When a neutral O vacancy (next to 2 Ta and 1 Ti) in MgTiTa2O8 (space group C2) (48-atom cell) is calculated with hybrid DFT (HSE06), the calculated widest gap in the density of states around E_F is 2.830 eV and the calculated gap between the highest occupied and lowest unoccupied levels is 1.583 eV.
When neutral interstitial O in trigonal F6InMnV (space group P312) (periodic cell with 27 atoms) is calculated with PBE0-1/3, the calculated widest gap in the density of states around E_F is 2.062 eV, the calculated gap between the highest occupied and lowest unoccupied levels is 1.219 eV, the total spin moment per cell is 19 μB and the largest single-site spin moment (m_max) is 4.661 μB.
When S-site Cl in orthorhombic Mg4SSe3 (space group Pmn21) (1 out of 4) is calculated with BEEF-vdW, the calculated widest gap in the density of states around E_F is 2.813 eV and the calculated gap between the highest occupied and lowest unoccupied levels is 0.000 eV.
We ran r²SCAN0 on Bi-site Hf (6-fold site) in monoclinic Bi3O6Sc (space group P21/c) (1 out of 12) and found that its calculated widest gap in the density of states around E_F is 2.543 eV, its calculated gap between the highest occupied and lowest unoccupied levels is 2.543 eV, its total spin moment per cell is 1 μB and its largest single-site spin moment (m_max) is 0.239 μB.
We ran HSEsol on a neutral vacancy on the Se sublattice (site 3 of 5) in a sheet of Hf3Se10Zr2 (periodic cell with 30 atoms) (remark: doubtful: differences from other cells or methods may come from unequal k-meshes, smearings or other settings) and found that its calculated widest gap in the density of states around E_F is 1.245 eV.
When a neutral Zn antisite on the Cd site (site 1 of 3) in monoclinic Cd3Mg2S8Zn3 (space group Pm) (periodic cell with 32 atoms) is calculated with hybrid DFT (HSE06), the calculated widest gap in the density of states around E_F is 2.902 eV and the calculated gap between the highest occupied and lowest unoccupied levels is 2.902 eV.
When a neutral vacancy on the As sublattice (site 1 of 2) in triclinic As2Ga6NP3 (space group P1) (periodic cell with 24 atoms) is calculated with hybrid DFT (HSE06), the calculated widest gap in the density of states around E_F is 0.346 eV and the calculated gap between the highest occupied and lowest unoccupied levels is 0.000 eV.
We ran r²SCAN+rVV10 on NaNiAsO4 (space group P-1) and found that its calculated widest gap in the density of states around E_F is 2.745 eV and its calculated gap between the highest occupied and lowest unoccupied levels is 2.745 eV.